Calculated properties

| formula | space group | case | theory | result |
|---|---|---|---|---|
| MgAg$_2$TiS$_4$ | I-42m | - | SevenNet-l3i5 (machine-learned potential) | mean atomic volume 23.3 A^3/atom |
| α-silver gallium oxide | - | [1-100] axis strained uniaxially by -3% | DFT (r2SCAN) | strain energy E$_s$ 7.758 meV/atom; uniaxial stress (tension positive) -6.899 GPa |